Calculated properties

At the DFT-PBEsol level, a 2D sheet of TiPBr (uniaxial strain of -3% in the sheet plane, transverse to the shortest primitive vector) shows a DOS near EF (about ±0.2 eV) of 0.203 states/eV per atom, a strain energy of 13.37 meV/atom and a uniaxial membrane stress (negative in compression) of -5.326 N/m.